First-principles data

compound; system; method; remark; result
complex formed between Si(CH₃)₃(OCH₃) and SiF(OH)(OSiH₃)₂ before they react in the gas phase to yield Si(CH₃)₃(OSiF(OSiH₃)₂) and CH₃OH; "singlet; second reactant: a molecular model of a silanol beside a fluoride; surface modeled: silica"; ωB97X-D3(BJ); -; "separation of the hydrogen and oxygen atoms between which the reaction forms a bond 1.75 angstrom; bond order (Mayer) of the H–O bond formed on going from reactants to products 0.07"
transition state of the gas-phase silylation Ir(acac)(CO)2 + SiH2Cl2 → Ir(SiHCl2)(CO)2 + Hacac; "singlet path, step 1 of 2; Hacac: acetylacetone (enol), acac: acetylacetonate"; ωB97X-D3(BJ); -; "separation of the hydrogen and oxygen atoms between which the reaction forms a bond 2.46 angstrom; bond order (Mayer) of the H–O bond formed on going from reactants to products 0.00"
transition state for the gas-phase addition reaction WOCl₄ + H₂O → W(OH)₂Cl₄; singlet reaction channel; ωB97X-D3(BJ); -; "length of the breaking H–O bond 1.27 angstrom; breaking-bond H-O MBO 0.37; length of the forming W–O bond 2.07 angstrom; Mayer bond order of the forming W-O bond 0.73; length of the forming H–O bond 1.18 angstrom; Mayer bond order of the forming H-O bond 0.51"
transition state of the gas-phase reaction Ru(C6H6) + Si(OH)(NH2)3 → RuH(OSi(NH2)3)(C6H6); "triplet path; second reactant: a molecular model of a silanol on nitride; surface modeled: silicon nitride"; ωB97X-D3(BJ); another of the model's groups binds in the highest saddle, which may lie too low; "length of the breaking H–O bond 1.68 angstrom; breaking-bond H-O MBO 0.14; length of the forming Ru–H bond 1.61 angstrom; Mayer bond order of the forming Ru-H bond 0.76; length of the forming Ru–O bond 2.60 angstrom; Mayer bond order of the forming Ru-O bond 0.28"